Calculated properties

C10F8 (P21/c)
functional: r2SCAN+D3(BJ)
density: 2.090 g/cc
mean nearest-neighbour (NN) spacing: 1.339 Å
cell parameter a: 8.957 Å
b-axis length: 6.120 Å
lattice constant c: 8.724 Å
∠(a, c) of the conventional cell: 115.3 °

SrPtCuGa2 (P4/nmm), +1.5% biaxial strain in the (001) plane
functional: DFT (PBEsol)
theoretical band gap E$_g$: 0.00 eV

Cs$_2$TeCl$_4$I$_2$ (I4/m, No. 87)
functional: sX-LDA
theoretical band gap E$_g$: 1.84 eV

intermetallic MgTiZn (P4/nmm, No. 129)
functional: HSE06 hybrid DFT
volume: 17.7 A^3/atom

InHfZr2N4 (P2/m)
functional: DFT (PBEsol)
θ$_D$^el: 532.2 K

disilver trioxide (Fdd2, No. 43), -2% (100) biaxial strain
functional: DFT (PBEsol)
effective mass of electrons: 0.91 m_0

RhSbTe (Pmn2$_1$, No. 31)
functional: MACE-MPA-0 (machine-learned potential)
lowest optical-branch frequency at the BZ center (negative for an imaginary mode): 85.52 1/cm

USi3 (Pm-3m), +1% biaxial strain in the (001) plane
functional: r2SCAN meta-GGA
density: 8.205 g/cc
mean nearest-neighbour (NN) spacing: 2.839 Å
smallest first-neighbour distance of uranium: 2.839 Å
distance from U to its farthest first-shell neighbor: 2.862 Å
ε$_{zz}$ (z normal to the (001) plane): -0.623 %
observed: unstrained USi3 (L12 type, Pm-3m): density = 8.15 g/cm³ (X-ray)

lanthanum tantalum silicide LaTa$_2$Si$_2$ (I4/mmm, No. 139)
functional: r2SCAN meta-GGA
density: 9.262 g/cc
mean nearest-neighbour (NN) spacing: 2.715 Å
cell parameter a: 4.104 Å
lattice constant c: 11.86 Å
average Si-site bond length (5 nearest neighbors): 2.637 Å

rubidium scandium gallium fluoride RbScGaF$_7$ (Imma, No. 74)
functional: SevenNet-l3i5+D3(BJ) (machine-learned potential)
volume: 13.7 A^3/atom

intermetallic La$_3$Au$_2$Sn$_4$ (C2/m, No. 12)
functional: optB88-vdW
heat of formation: -0.72 eV/atom

intermetallic W$_2$Co$_3$Cu (R$\bar{3}$m, No. 166)
functional: LAK
average DOS within approximately ±0.2 eV of the Fermi level: 0.666 states/eV per atom
spin polarisation near the Fermi level: -46.35 %
largest local spin magnetic moment μ$_{spin}$: 2.047 μ_B

MgSc$_2$SiO$_6$ (P$\bar{6}$m2, No. 187)
functional: SevenNet-0 (machine-learned potential)
bulk modulus B$_0$: 159 GPa

CsCl-type NiTi, at 4 GPa
functional: DFT-LDA
reflectance R at λ = 589 nm: 35.97 %
real part of the complex refractive index at 589 nm: 3.277
Im(ñ) at 589 nm: 1.475
real part of the complex refractive index at 193 nm: 0.948
Im(ñ) at 193 nm: 1.826

intermetallic MgLaAgPb$_2$ (I$\bar{4}$m2, No. 119)
functional: HSE06 hybrid DFT
volume: 27.2 A^3/atom

NiBiNO (P4/nmm, No. 129)
functional: HSEsol
average DOS within approximately ±0.2 eV of the Fermi level: 0.112 states/eV per atom